## monoclinic RbLiMoO₄ (#9)
HSE06 results
calculated minimum direct energy gap: 6.30 eV
density: 3.16 g/cc
energy relative to the most stable decomposition products: -24 meV atom⁻¹

## cubic Mg₄SiN₄ (#215)
r2SCAN results
B0: 146 GPa

## monoclinic GeAs (#5)
r2SCAN+rVV10 results
E_f: 0.06 eV per atom

## orthorhombic Cs₂CrS₂ (#72)
a learned potential, on a structure that the potential relaxed and DFT didn't results
volume of the MLFF-optimized structure without DFT optimization: 31.87 A^3/atom
MLIP formation energy (MLIP-relaxed structure, no DFT relaxation): -1.090 eV per atom
ML-potential decomposition energy (negative if stable, structure relaxed by the potential and not by DFT): 6 meV atom⁻¹

## Th5B2C2 (P2/m)
r2SCAN results
density: 10.54 g/cc
energy relative to the most stable decomposition products: 16 meV atom⁻¹
crystal binding energy relative to isolated atoms: 6.74 eV per atom
electronic density of states at the Fermi level N(EF): 0.67 per eV per atom

## rhombohedral NaHoO₂ (#166)
optB86b-vdW results
E_f: -2.99 eV per atom

## orthorhombic La₅Zn₁₄ (#65)
PBE results
atomic volume: 21.9 A^3/atom

## Co2O3 (C2/m)
PBE+U results
E_f: -1.10 eV per atom